PET-OMAD-S (machine-learned potential) gives 312 MAX phase Ti$_{3}$C$_{2}$Ge (+1.2% biaxial strain in the (0001) plane) an average volume per atom of 12.2 Å³ per atom.